| Crystal | Symmetry | Case | Method | Remark | Result |
|---|---|---|---|---|---|
| a-InGaZnO (In:Ga:Zn = 1:4:1) | - | O atom (bonded to 1 In and 2 Ga; 3.85 Å from the defect) at interstitial H (charge -1; as a hydroxyl; nearest metals Zn at 2.3 Å, Ga at 2.3 Å, In at 2.5 Å, Ga at 2.8 Å and Ga at 3.0 Å) | LAK on r2SCAN geometries | such values missed their lab check; a learned potential made the glass; metals trap two of the electrons, and in HSE06 such forms are almost never as stable as charge +1 | quadrupole coupling C_Q of ¹⁷O 5.34 MHz |
| gas-phase oxidative addition Ru(Me-amd)2(CO) + CH3CH2I → Ru(Me-amd)2(C2H5)I(CO) | - | Me-amd: N,N'-dimethylacetamidinate | ωB97M-V//ωB97X-D3(BJ) | this method missed its lab check on transition metals' reaction enthalpies; the path may end in a higher isomer of the product | reaction enthalpy at 298 K -52.3 kJ/mol; Gibbs energy of reaction at 100 °C and 1 bar 26.8 kJ/mol; Gibbs energy of reaction at 200 °C and 1 bar 47.0 kJ/mol; Gibbs energy of reaction at 300 °C and 1 bar 66.8 kJ/mol; Gibbs energy of reaction at 400 °C and 1 bar 86.2 kJ/mol |
| a-InGaZnO (In:Ga:Zn = 4:1:1) | - | O atom (bonded to 2 In, 1 Ga and 1 Zn; 2.48 Å from the defect) at interstitial H (charge -1; as H on metal; nearest metals Ga at 1.6 Å, Zn at 1.8 Å, In at 2.5 Å, Zn at 2.7 Å and Ga at 3.1 Å) | r2SCAN meta-GGA | such values missed their lab check; a learned potential made the glass; usually not the lowest form at this charge; includes a lasting rearrangement of the glass | quadrupole coupling C_Q of ¹⁷O 3.19 MHz; field-gradient asymmetry η 0.39 |
| a-InGaZnO (In:Ga:Zn = 3:2:1) | - | Ga atom (bonded to 4 O; to 5 O without the defect; 3.74 Å from the defect) at an O vacancy (charge +2; the missing O was bonded to 3 In and 1 Ga; nearest metals In at 2.3 Å, In at 2.4 Å, Ga at 2.4 Å, In at 2.5 Å and Ga at 3.7 Å) | LAK on r2SCAN geometries | such values missed their lab check; a learned potential made the glass | quadrupole coupling C_Q of ⁷¹Ga -29.2 MHz |
| α-cristobalite SiO₂(101) with a single-silanol density of 4.9 nm⁻² | - | band of the O-H stretch of OH bonded to Hf and Si (one mode per cell) at the reacting site after the step O-HfCl(OH)2* + H2O → O-Hf(OH)3* + HCl (earlier: HfCl4 binds at O-H and loses Cl as HCl, then H2O replaces the grafted group's Cl with OH, releasing HCl (twice)), computational cell 1.6 nm² in area | DFT (PBEsol) | not checked against measurements; the product may have lower forms; rough, from few k-points | infrared intensity (per cell, summed over both in-plane directions) 180 km/mol |
| cubic yttrium(III) oxide | No. 206 | Y-site Zr neighboring Y-site Si (ZrY–SiY), charge +1, spin 1/2, on the Y site with 6 O at a mean 2.28 Å and the Y site with 6 O at a mean 2.28 Å, about C1 symmetry, nucleus: Zr with 6 O at 2.05 to 2.76 Å, part of the defect and with the most spin | DD-PBE0 on HSE06 geometries | hardly checked against measurements for such a metal; this charge is never the stable one; the orbital term is left out, and may be large; the isotropic part lacks core polarization | axial ⁹¹Zr hyperfine coupling b (A∥ = a + 2b) -13.0 MHz |
| Ce-doped polar orthorhombic ZrO₂ (Pca2₁) with Ce on 12.5% of cation sites | - | Zr₂₈Ce₄O₆₄ SQS (one configuration), (001) film strained biaxially by -2%, collective polarization reversal with role reversal of polar and spacer layers | DFT (PBEsol) | not checked against measurements | switching barrier 19.9 meV per formula unit; energy of the reversed state relative to the start, with the dopants left in place 6.4 meV per formula unit; spontaneous polarization (half the charge switched along c) 52.4 μC/cm² |
| GaAs (gallium(III) arsenide) | No. 216 | fluorine interstitial at the Ga-core 30-degree Shockley partial, Burgers vector 1/6⟨112⟩, line along ⟨110⟩, glide plane (111), core structure: glide set, with its core atoms paired along the line, one defect per 16.0 Å of line | r2SCAN meta-GGA | this method missed its lab check in Si; includes the potential of a charged line, which depends on the cell | binding energy to the dislocation (positive if they attract, Fermi level 0.18 eV above the valence band) 2.25 eV; binding energy to the dislocation (positive if they attract, Fermi level 0.88 eV above the valence band) 0.85 eV |
| amorphous In-Zn-O with In:Zn = 2:1 | - | O atom (bonded to 2 In and 2 Zn; 2.97 Å from the defect) at interstitial H (charge -1; as H on metal; nearest metals In at 1.8 Å, In at 1.9 Å, Zn at 2.9 Å, In at 3.0 Å and In at 3.2 Å) | r2SCAN meta-GGA | not checked against measurements; a learned potential made the glass; usually not the lowest form at this charge; without the cell's charged background, about 0.2 eV higher per unit of positive charge; with the core hole its sign may differ | initial-state O 1s binding-energy shift (relative to its element's mean in the defect-free film) 0.24 eV; initial-state O 1s binding-energy shift (relative to the same atom without the defect) -0.40 eV |
| GaH₂(C₂H₅) + AlH₃ → GaH₃ + AlH₂(C₂H₅) (gas-phase ligand exchange) | - | - | collision-limit rate theory on CCSD(T)//ωB97X-D3(BJ) | not checked against measurements; no saddle was found, and the real rate may be far lower; the pair may be trapped as a complex | log10 of an upper bound on the rate constant in cm³ molecule⁻¹ s⁻¹ (100 °C, high-pressure limit) -9.5; log10 of an upper bound on the rate constant in cm³ molecule⁻¹ s⁻¹ (200 °C, high-pressure limit) -9.5; log10 of an upper bound on the rate constant in cm³ molecule⁻¹ s⁻¹ (300 °C, high-pressure limit) -9.4; log10 of an upper bound on the rate constant in cm³ molecule⁻¹ s⁻¹ (400 °C, high-pressure limit) -9.4 |
| Cu-segregated Rh(111)/Ti(0001) coincidence interface | - | solute coverage 1 atom per 1.00 nm², 16:13 coincidence cell, 13.9° rotation, Ti strained 1.6% and 1.6% | RPBE | the same calculation in r2SCAN missed its lab check; an idealized interface, with no sites tried inside the Ti; a lower structure may exist; the conductor would break within itself first | Rice-Wang change in the work of separation per solute atom (negative if embrittling) (solute on the Ti fracture surface) -0.07 eV |
| AlN (aluminium nitride) | - | Al-site Sc neighboring Al-site Ca (ScAl–CaAl), charge +1, spin 1, about Cs symmetry, nucleus: Al with 4 N at 1.85 to 1.94 Å, 1.94 Å from the atom with the most spin, mean of 2 alike | PBEsol on HSE06 geometries | the isotropic part lacks core polarization | isotropic ²⁷Al hyperfine coupling a -7.99 MHz; axial ²⁷Al hyperfine coupling b (A∥ = a + 2b) 0.34 MHz |
| bond scission of adsorbed CH₃CH₂C(O)CHCCCH that gives CH₂CH₂C(O)CHCCCH* and H* on iridium (100) | - | - | rev-vdW-DF2 | this method missed its lab check | activation barrier from the adsorbed reactant 0.42 eV |
| zinc-blende InP | F-43m | Si on In's site next to interstitial H, charge +1, spin 1/2, about C3v symmetry, nucleus: P with 1 H at 1.58 Å and 3 In at 2.55 Å, with the most spin | r2SCAN on HSE06 geometries | this charge is never the stable one; the isotropic part lacks core polarization | isotropic ³¹P hyperfine coupling a 361 MHz; axial ³¹P hyperfine coupling b (A∥ = a + 2b) 122 MHz |
| aqueous half-reaction [Ce(C₁₀H₁₂N₂O₈)(H₂O)₂] + e⁻ ⇌ [Ce(C₁₀H₁₂N₂O₈)(H₂O)₂]⁻ | - | ligand, in any protonation state: ethylenediaminetetraacetate | LC-ωPBE-D3(BJ)/SMD//B3LYP-D4 with no outer waters and a literature proton hydration energy | the same calculation in ωB97M-V/SMD missed its lab check; the method's mean absolute error on like measurements is 0.44 V | standard reduction potential vs SHE 1.44 V |
| a-InGaZnO (In:Ga:Zn = 2:3:1) | - | O atom (bonded to 3 In; to 3 In and 1 Ga without the defect; 2.81 Å from the defect) at interstitial H (charge -1; as a hydroxyl; nearest metals Ga at 2.5 Å, In at 2.6 Å, In at 2.7 Å, In at 3.0 Å and In at 3.2 Å) | r2SCAN meta-GGA | such values missed their lab check; a learned potential made the glass; it may ionize in a larger cell; metals trap two of the electrons, and in HSE06 such forms are almost never as stable as charge +1 | quadrupole coupling C_Q of ¹⁷O 3.81 MHz; field-gradient asymmetry η 0.52 |